With the study of a defect (r2SCAN, against HSE06's band edges), we obtain for V(O) in barium aluminum tantalate [No. 225] a mid-gap formation energy of an O vacancy at the oxygen-poor limit of -0.29 eV.
With the study of a defect (r2SCAN, against HSE06's band edges), we obtain for V(O) in Al2B2BaO7 [No. 155] a mid-gap formation energy of an O vacancy at the oxygen-poor limit of 1.49 eV.
With the study of a defect (r2SCAN, against HSE06's band edges), we obtain for V(O) in ilmenite-type magnesium metagermanate a mid-gap formation energy of an O vacancy at the oxygen-poor limit of 2.11 eV.
Calculations on V(O) in HfLa2O5 [No. 62] with the study of a defect (r2SCAN, against HSE06's band edges) yield a mid-gap formation energy of an O vacancy at the oxygen-poor limit of -2.26 eV.
Calculations on V(O) in O16SrTa6 [No. 38] with the study of a defect (r2SCAN, against HSE06's band edges, with one trapped carrier's self-interaction removed) yield a mid-gap formation energy of an O vacancy at the oxygen-poor limit of -1.17 eV.
Calculations on V(O) in HfO6Zr2 [No. 14] with the study of a defect (r2SCAN, against HSE06's band edges) yield a mid-gap formation energy of an O vacancy at the oxygen-poor limit of -1.13 eV.
With the study of a defect (r2SCAN, against HSE06's band edges), we obtain for O vacancy in monoclinic LaTaO4 [P21/c] a mid-gap formation energy of an O vacancy at the oxygen-poor limit of -1.41 eV.
With the study of a defect (r2SCAN, against HSE06's band edges), we obtain for V(O) in La5Nd3O12 [No. 156] a mid-gap formation energy of an O vacancy at the oxygen-poor limit of -2.08 eV.